DFT results

ZnSr3ON2 [P4/mmm, tetragonal], substitutional La impurity at the Sr site by the study of a defect in HSE06 (with r2SCAN+rVV10's lattice and size correction) => deepest defect transition level measured from the nearer of the VBM and CBM (HSE06) 0.32 eV, HSE06 dopant donor ionization energy EC − ED 0.32 eV
ordered Mg0.8Zn0.2O [C2/m, monoclinic] by G0W0 with the Bethe-Salpeter equation (from r2SCAN) (remark: estimated for the indirect exciton, with the direct one at 6.43 eV) => theoretical optical bandgap at the G0W0/BSE level 5.89 eV